DFT results

## Li2PdO3 (#12)
r2SCAN meta-GGA results
shear modulus: 66 GPa
Young's modulus: 167 GPa

## LiTaN2 (#141)
r2SCAN meta-GGA results
shear modulus: 134 GPa
Young's modulus: 331 GPa

## MgGe14MoO32 (#65)
r2SCAN+rVV10 results
shear modulus: 139 GPa
Young's modulus: 352 GPa

## LiPbF3 (#38)
r2SCAN meta-GGA results
shear modulus: 19 GPa
Young's modulus: 49 GPa

## HfTiGa3Sb (#63)
r2SCAN meta-GGA results
shear modulus: 66 GPa
Young's modulus: 164 GPa

## CoAl3O6 (#148)
r2SCAN meta-GGA results
shear modulus: 162 GPa
Young's modulus: 401 GPa

## BaTm2NiO5 (#127)
r2SCAN meta-GGA results
shear modulus: 89 GPa

## SrPd (Cmcm)
r2SCAN meta-GGA results
shear modulus: 21 GPa
Young's modulus: 54 GPa

## B4 MgSe
r2SCAN meta-GGA results
shear modulus: 17 GPa
Young's modulus: 47 GPa